{"compound": "gaseous S3", "system": "name: trisulfur", "method": "G0W0@ωB97X-D3(BJ)//ωB97X-D3(BJ)", "BE of occupied level 1 (levels counted from the highest, degeneracies grouped) [eV]": 9.9, "BE of occupied level 2 (levels counted from the highest, degeneracies grouped) [eV]": 10.1, "BE of occupied level 3 (levels counted from the highest, degeneracies grouped) [eV]": 13.6, "BE of occupied level 4 (levels counted from the highest, degeneracies grouped) [eV]": 13.9, "BE of occupied level 5 (levels counted from the highest, degeneracies grouped) [eV]": 14.5, "BE of occupied level 6 (levels counted from the highest, degeneracies grouped) [eV]": 18.6}
{"compound": "the reaction Rh(acac)(cod)* → Rh(cod)* + acac* on Rh(111) precovered with 10.2 Si per nm²", "system": "1.57 nm² cell, acac: acetylacetonate, cod: 1,5-cyclooctadiene", "method": "harmonic transition-state theory on RPBE//rev-vdW-DF2", "remark": "a bond is so stretched that an adsorbate may be little more than its pieces; an adsorbed state may be short-lived; only an estimate, as no saddle converged; may be too fast, as any rise to the separated fragments isn't counted", "log10 k_fwd (s⁻¹) at 200 °C": 10.0, "log10 k_fwd (s⁻¹) at 300 °C": 10.4, "log10 k_fwd (s⁻¹) at 400 °C": 10.8}
{"compound": "bond scission in SiH3Cl* yielding SiH2Cl* + H* on Si-terminated NbSi2(10-12) after adsorption of an additional 13.7 Si atoms nm⁻²", "system": "lateral cell area: 1.53 nm²", "method": "harmonic transition-state theory on RPBE//rev-vdW-DF2", "remark": "the layer has a lower arrangement that the search missed", "log10 of the probability of reaction per surface impingement from the gas at 300 °C": -10.5}
{"compound": "bare θ-TaN(0001), ending in Ta", "system": "ordered monolayer of the carboxylic acid C11H5F17O2 (R-COOH → RCOO* + ½ H2, R = 1H,1H,2H,2H-perfluorodecyl), coverage 3.84 molecules nm⁻², 2 per surface cell", "method": "rev-vdW-DF2", "remark": "not checked against measurements; the uncoated surface has a lower, rebuilt form; a carboxylate has bent over, and binds through its carbon too", "monolayer formation energy per molecule from the uncoated substrate and the vapor (negative values favorable) [eV]": -3.73, "area-normalized reaction energy with respect to the uncoated substrate and the vapor (negative values favorable) [eV/nm²]": -14.3}
{"compound": "non-crystalline In–Ga–Zn oxide with [In]:[Ga]:[Zn] = 10:1:1", "system": "O atom (neighbours In at 2.06 Å (which has 5 O), In at 2.10 Å (5 O), In at 2.17 Å (5 O); 2.54 Å from the defect) at an O vacancy (charge 0; the missing O was bonded to 3 In and 1 Ga; nearest metals Ga at 1.5 Å, In at 2.2 Å, In at 2.2 Å, In at 2.8 Å and In at 3.6 Å), 1 eV broadening applied, energy calibrant: measured ZnO peak", "method": "r2SCAN with half a core hole", "remark": "not checked against measurements; a learned potential made the glass; the structure isn't a minimum in HSE06; includes a lasting rearrangement of the glass", "peak absorption cross section at the oxygen K edge (1st peak out of 3) [Mb]": 0.86, "O K-edge absorption cross section at the 2nd of 3 peaks [Mb]": 0.79, "photoabsorption cross-section σ at the 3rd of 3 O K-edge peaks [Mb]": 0.78}
{"compound": "ZrSiO4", "space_group": "I41/amd", "system": "P on Si's site next to P on Si's site, charge +1, spin 1/2, about Cs symmetry, nucleus: Zr with 8 O at 2.18 to 2.37 Å, with the most spin", "method": "HSE06", "remark": "not checked against measurements; this charge is never the stable one", "C_Q(⁹¹Zr) [MHz]": -65.4, "electric field gradient asymmetry parameter": 0.13}
{"compound": "Cl_O in amorphous In-Ga-Zn-O (In:Ga:Zn = 2:1:1)", "system": "O site, first coordination shell in the undefected structure: 3 In at 2.02, 2.06, 2.12 Å", "method": "HSE06", "remark": "a learned potential made the glass; not checked against measurements; one site in one model", "O-vacancy filling reaction energy vs. ½Cl2 (q_empty = 0, q_filled = +1, E_F at CBM, favorable below zero) [eV]": -0.77}
{"compound": "zinc-blende GaAs", "space_group": "F-43m", "system": "Pd on Ga's site, charge 0, spin 3/2, about Td symmetry, nucleus: Ga with 4 As at 2.45 to 2.46 Å, 3.99 Å from the atom with the most spin, mean of 12 alike", "method": "PBEsol on HSE06 geometries", "remark": "the ground state is unsure", "spin density integrated over the atom's Voronoi cell [electrons]": 0.026}
{"compound": "surface reaction MoF5_ads → MoF4_ads + F_ads on Mo(110) with 10.7 × 10¹⁴ cm⁻² of preadsorbed F", "system": "lateral cell area: 1.12 nm²", "method": "harmonic transition-state theory on optB88-vdW//rev-vdW-DF2", "remark": "the same calculation in rev-vdW-DF2 missed its lab check on clean surfaces' barriers; the layer rearranges into a higher form than its reference, and a lower one may exist; an adsorbed state may be short-lived; it may split as it lands; the layer has a lower arrangement that the search missed; may be too fast, as any rise to the separated fragments isn't counted", "log10 k_fwd (s⁻¹) at 200 °C": 10.7, "log10 k_fwd (s⁻¹) at 300 °C": 11.0, "log10 k_fwd (s⁻¹) at 400 °C": 11.2}
{"compound": "rearranged form of bare monoclinic HfO2(001), then modified (O replaced by 2 Cl: 2.8 per nm²)", "system": "recoil ejection of HfCl from the surface, kick along the outward normal to the group HfCl as a whole with ligands that it shared with its neighbours, which has 4 Hf-O, 1 Hf-Cl and 1 Cl-Hf bonds to the surface and whose Hf lies 3.39 Å below the highest atom, 1.06 nm² cell at 0 K, one trajectory after a recoil of 17.78 eV, the departing fragment being the kicked atoms with any ligands that hung on them, less any that have broken away", "method": "r2SCAN molecular dynamics", "remark": "may be off, as the trajectory didn't conserve energy well", "F_restore on the departing fragment, t = 141.91 fs [eV/Å]": 0.34, "F_restore on the departing fragment, t = 174.72 fs [eV/Å]": -0.17, "F_restore on the departing fragment, t = 204.72 fs [eV/Å]": 0.04, "F_restore on the departing fragment, t = 237.72 fs [eV/Å]": -0.77, "F_restore on the departing fragment, t = 267.72 fs [eV/Å]": 1.65, "F_restore on the departing fragment, t = 305.36 fs [eV/Å]": 0.28}
{"compound": "aqueous cleavage of the Si-P bond of SiH2(OH)-PH2 (a cluster model of phosphorus-doped silicon) by F⁻ with NH4⁺", "system": "reactants plus 3 explicit H2O, preformed etchant complex conc. 1 M, associative mechanism", "method": "ωB97M-V/SMD//B3LYP-D4", "remark": "this method missed its lab check", "electronic energy of the post-reactive complex measured from the reactants at infinite separation [kJ/mol]": -94.0}
{"compound": "lone O ad-atom directly on RuAl(110), with no layer in between", "method": "rev-vdW-DF2", "minimum adatom–Al distance in the ground-state adsorption geometry [angstrom]": 1.80, "height h at the preferred adsorption site, above the top atom of the clean surface [angstrom]": 1.09, "Bader charge in the most favourable adsorption site [e]": -1.18, "absolute Hirshfeld spin moment of the adatom at its most stable site [μ_B]": 0.00}
{"compound": "SiC", "space_group": "P63mc", "system": "interstitial B at the threading edge (a-type) dislocation, 4H polytype, Burgers vector 1/3⟨11-20⟩, line along [0001], glide plane (1-100), lowest core structure found, one defect per 10.1 Å of line", "method": "r²SCAN", "remark": "this method missed its lab check in Si; may not be converged with the cell's size; a better reconstructed core would probably bind less", "E_b to the dislocation (E_b > 0 attractive), E_F − E_VBM = 0.69 eV [eV]": 8.09, "E_b to the dislocation (E_b > 0 attractive), E_F − E_VBM = 1.38 eV [eV]": 9.01}
{"compound": "pristine Al(111) slab", "system": "band of the Al-Cl stretch of Cl bonded to Al and Mo (mixed with the Mo-Cl stretch of Cl bonded to Mo; one mode per cell) at the reacting site after the step MoO2Cl2 → MoO2Cl* + Cl*, A_cell = 1.1 nm²", "method": "r2SCAN+rVV10", "remark": "not checked against measurements; this method's intensities are noisy here, and weak ones by twofold or more; the product may have lower forms", "out-of-plane IR intensity per cell [km/mol]": 0.9}
{"compound": "Ti on W's site in free-standing monolayer WSe2 (2H) under 2% biaxial compression", "method": "HSE06", "remark": "the spin is unsure; such sites, shapes and spins missed their lab check", "net magnetic moment from spin at q = +1 [μ_B]": 3, "net magnetic moment from spin at q = 0 [μ_B]": 2}
{"compound": "bare InP(110)", "system": "etch step *InCl + HCl(g) → *InCl-Cl + H (on 1 P), where Cl is shared with In (HCl splitting its H-Cl bond; once the site has reacted with 1 HCl), 1.47 nm² cell", "method": "r2SCAN+rVV10", "remark": "not checked against measurements; a higher saddle may lie on the way; the product is barely a minimum; the saddle covers only a later part of the step; the saddle covers only part of the step", "E_a,rev [eV]": 0.01}
{"compound": "ordered Mg0.5Zn0.5Se", "space_group": "P-4m2", "system": "Ti incorporated on the Mg sublattice, chemically ordered alloy", "method": "r2SCAN+rVV10", "net atomic charge of Ti from Bader analysis, defect charge state +2 [e]": 1.74, "net atomic charge of Ti from Bader analysis, defect charge state +1 [e]": 1.61, "net atomic charge of Ti from Bader analysis, defect charge state 0 [e]": 1.35}
{"compound": "a-GaZnO (Ga:Zn = 5:1)", "system": "102 O atoms, defect-free, melt-quenched sample 4", "method": "r²SCAN", "remark": "not checked against measurements; a learned potential made the glass", "initial-state contribution to the oxygen 1s binding-energy shift, averaged over the 30 sites bonded to 2 gallium and 1 zinc atoms and referenced to the average of all oxygen sites [eV]": -0.08, "initial-state contribution to the oxygen 1s binding-energy shift, averaged over the 4 sites bonded to 2 gallium and 2 zinc atoms and referenced to the average of all oxygen sites [eV]": 0.26, "initial-state O 1s core-electron binding energy (CEBE) relative to the mean of all O atoms, averaged across the 54 with bonds to 3 Ga [eV]": 0.03, "initial-state contribution to the oxygen 1s binding-energy shift, averaged over the 8 sites bonded to 3 gallium and 1 zinc atoms and referenced to the average of all oxygen sites [eV]": 0.10, "initial-state O 1s core-electron binding energy (CEBE) relative to the mean of all O atoms, averaged across the 3 with bonds to 4 Ga [eV]": 0.56}
{"compound": "non-crystalline In–Ga–Zn oxide with [In]:[Ga]:[Zn] = 1:2:1", "system": "Ga atom (neighbours O at 1.89, 1.95, 1.99 and 2.00 Å; H at 1.61 Å; nearest metal Zn at 3.04 Å; 1.61 Å from the defect) at interstitial H (charge -1; as H on metal; nearest metals Ga at 1.6 Å, Ga at 2.7 Å, Zn at 2.7 Å, Zn at 3.0 Å and Zn at 3.3 Å)", "method": "r²SCAN", "remark": "not checked against measurements; a learned potential made the glass; usually not the lowest form at this charge; without the cell's charged background, about 0.2 eV higher per unit of positive charge; with the core hole its sign may differ", "Ga 1s BE shift (initial state only) vs. mean Ga BE of the defect-free film [eV]": -0.54, "change in the atom's initial-state Ga 1s binding energy on introducing the defect [eV]": -0.64}
{"compound": "gas-phase formation of WH3(O)Cl and BH2Cl from WH2(O)Cl2 and BH3 via ligand exchange", "method": "collision-limit rate theory on ωB97M-V//ωB97X-D3(BJ)", "remark": "not checked against measurements; no saddle was found, and the real rate may be far lower", "log10 of the upper-bound bimolecular rate constant in cm³/(molecule·s) at 100 °C (high-pressure limit)": -9.3, "log10 of the upper-bound bimolecular rate constant in cm³/(molecule·s) at 200 °C (high-pressure limit)": -9.2, "log10 of the upper-bound bimolecular rate constant in cm³/(molecule·s) at 300 °C (high-pressure limit)": -9.2, "log10 of the upper-bound bimolecular rate constant in cm³/(molecule·s) at 400 °C (high-pressure limit)": -9.2}
{"compound": "interstitial oxygen in amorphous indium gallium oxide (In:Ga = 2:1)", "system": "site whose q = 0 relaxed structure is a peroxide, cation distances 2.07 Å (Ga), 2.31 Å (In) and 2.55 Å (In) for one O, 2.14 and 2.19 Å (both In) for the other, n-type limit with E_F at the CBM, ½O2 reservoir", "method": "HSE06", "remark": "a learned potential made the glass; not checked against measurements, and a related check on crystals missed; a single hole may be bound too weakly; one site in one model", "formation energy in charge state -1 [eV]": 0.55}
{"compound": "amorphous GeS2", "system": "reaction S-S + H2 → S-H + H-S of one molecule with one S-S bond, mean over 2 typical bonds", "method": "r2SCAN+rVV10", "remark": "this method missed its lab check on reaction energies; a learned potential made the glass; many such bonds gave no path; at some sites it includes a lasting rearrangement of the glass", "ΔE_r with respect to the isolated gas molecule and the empty glass host (exothermic if < 0) [eV]": -0.82}
{"compound": "Re", "space_group": "P63/mmc", "system": "free-standing 0.42 nm thick (10-11) film, 4 atomic layers, both faces Re-terminated and cut 0.35 Å above the next layer", "method": "PBEsol + non-self-consistent spin-orbit coupling on rescaled r2SCAN geometries", "density of states at the Fermi level [states/(eV atom)]": 1.03}
{"compound": "isolated Ag adatom on single-layer hexagonal BN", "method": "PBEsol", "remark": "the same calculation in r2SCAN+rVV10 missed its lab check on metal adatoms", "E_ads (vs. isolated atom, negative = bound) [eV]": -0.139}
{"compound": "cubic Y2O3", "space_group": "Ia-3", "system": "Al on Y's site next to Hf on Y's site, charge 0, spin 1/2, on the Y site with 6 O at a mean 2.28 Å and the Y site with 6 O at a mean 2.28 Å, about C1 symmetry, nucleus: Y with 6 O at 2.24 to 2.38 Å, 3.79 Å from the atom with the most spin", "method": "HSE06", "remark": "hardly checked against measurements for such a metal; the orbital term is left out, and may be large; the isotropic part lacks core polarization", "smallest-magnitude principal component of A(⁸⁹Y) [MHz]": -14.1, "intermediate-magnitude principal value of the ⁸⁹Y hyperfine tensor [MHz]": -14.9, "largest-magnitude principal component of A(⁸⁹Y) [MHz]": -21.3}
{"compound": "gaseous AlMe2(OPh)", "system": "name: dimethyl(phenoxo)aluminium", "method": "G0W0@ωB97X-D3(BJ)//ωB97X-D3(BJ)", "remark": "not checked against measurements", "BE of occupied level 8 (levels counted from the highest, degeneracies grouped) [eV]": 12.8, "BE of occupied level 9 (levels counted from the highest, degeneracies grouped) [eV]": 13.8, "BE of occupied level 10 (levels counted from the highest, degeneracies grouped) [eV]": 14.1, "BE of occupied level 11 (levels counted from the highest, degeneracies grouped) [eV]": 14.1, "BE of occupied level 12 (levels counted from the highest, degeneracies grouped) [eV]": 14.3, "BE of occupied level 13 (levels counted from the highest, degeneracies grouped) [eV]": 14.9}
{"compound": "3C-GaP", "system": "vanadium incorporated on the Ga sublattice, global-minimum configuration found for each charge state", "method": "HSE06", "remark": "not checked against measurements", "Fermi level above E_V at which the stable charge state changes between 0 and -1, for a hydrostatic volume change of -1.5% [eV]": 1.635, "Fermi level above E_V at which the stable charge state changes between 0 and -1, for a hydrostatic volume change of +1.5% [eV]": 1.608, "charge transition level ε(0/-1) relative to the VBM at -2% biaxial strain in the (001) plane, most favorable defect orientation [eV]": 1.533, "charge transition level ε(0/-1) relative to the VBM at +2% biaxial strain in the (001) plane, most favorable defect orientation [eV]": 1.419, "Fermi level above E_V at which the stable charge state changes between 0 and -1, for the lowest-energy defect orientation at -1% strain under uniaxial stress along [110] [eV]": 1.554, "Fermi level above E_V at which the stable charge state changes between 0 and -1, for the lowest-energy defect orientation at +1% strain under uniaxial stress along [110] [eV]": 1.556}
{"compound": "amorphous InGaZnO4 with 6.9 OH/nm²", "system": "band of the O-H stretch of hydrogen-bonded OH bonded to Ga and In (one mode per cell) at the reacting site before the step O-MoO2Cl* + H2O → O-MoO2(OH)* + HCl (earlier: MoO2Cl2 binds at O-H and loses Cl as HCl), A_cell = 1.2 nm²", "method": "rev-vdW-DF2", "remark": "such values missed their lab check in r2SCAN+rVV10; one small patch, and a learned potential made the glass", "harmonic vibrational wavenumber ν̃ [cm⁻¹]": 3228}
{"compound": "gas-phase dissociative electron attachment e⁻ + Zr(tBu)(OMe)3 → Zr(tBu)(OMe)2 + OCH3⁻", "method": "ωB97M-V//ωB97X-D3(BJ)", "remark": "not checked against measurements", "E_th (thermochemical, 0 K) [eV]": 3.58}
{"compound": "Ni", "space_group": "Fm-3m", "system": "(100) surface, unreconstructed", "observed": "Ni (Fm-3m): mean surface energy = 1.73 J/m²", "method": "RPBE on rescaled PBEsol geometries", "remark": "not checked against measurements", "surface energy γ [J/m2]": 1.96}
{"compound": "gas-phase dissociative ionization e⁻ + GeCl(NMe2) → GeCl + NMe2⁺ (rearranged) + 2 e⁻", "method": "CCSD(T)//ωB97X-D3(BJ)", "remark": "not checked against measurements", "E_th (thermochemical, 0 K) [eV]": 9.16}
{"compound": "Ir(111), with a quarter layer of O in fcc hollows (2×2)", "system": "intact adsorbed MoCl5, coverage 0.98 per nm²", "method": "r2SCAN on r2SCAN+rVV10 geometries", "remark": "may be in another magnetic state; at best metastable, as a reacted form is lower; a bond of the surface opens", "work function after adsorption [eV]": 6.13}